DFT results

Cs$_{2}$AgAuCd$_{2}$Se$_{4}$ (C2/m) / r2SCAN meta-GGA / average distance between Au and its 2 nearest neighbours 2.431 Å / average distance between Ag and its 2 nearest neighbours 2.493 Å
Sr$_{2}$AgAuO$_{4}$ (C2/m) / r2SCAN meta-GGA / average distance between Au and its 2 nearest neighbours 2.020 Å / average distance between Ag and its 2 nearest neighbours 2.034 Å
AgAuInAlS2Se2 (C2) / HSE06 hybrid DFT / average distance between Au and its 2 nearest neighbours 2.391 Å / average distance between Ag and its 2 nearest neighbours 2.582 Å